{"formula": "sodium antimonite", "sg": "C2/c", "xc": "r2SCAN", "a-axis length [Å]": 7.513, "b [Å]": 7.590, "unit-cell parameter c [Å]": 5.548, "calculated density [g cm⁻³]": 4.750, "average nearest-neighbor distance [Å]": 2.055, "β angle of the conventional unit cell [degrees]": 128.6}
{"formula": "Zr2CN", "sg": "P63/mmc", "xc": "PBEsol", "density of electronic states g(E) within roughly 0.2 eV on either side of the Fermi level [states/eV per atom]": 0.376}